First-principles data

Formula; Symmetry; Theory; Result
LiInSe₂ (lithium selenoindate); P4̄m2; r2SCAN+rVV10; mean atomic volume 25.7 Å3/atom
ScGaO₃; C2/m; r2SCAN+rVV10; net magnetization 0.00 Bohr magnetons per atom
CaRe₂O₈ (calcium perrhenate); P3̄m1; the RPA on parting layers (on PBEsol's orbitals, with r2SCAN+rVV10's spacing and relaxation); exfoliation energy per unit area at the RPA level 15.9 meV/Å^2
MgBeTe₂; Pna2₁; r2SCAN+rVV10; "density ρ 4.36 g/cc; formation energy with respect to competing phases 37 meV/atom; cohesive energy 3.39 eV atom⁻¹"